Calculated properties

Compound, Symmetry, Case, Method, Defect formation energy [eV]
LaZr2NbO8, I-4, "neutral La interstitial, 24-atom cell, from the pure elements", SevenNet-0 (machine-learned potential), 2.47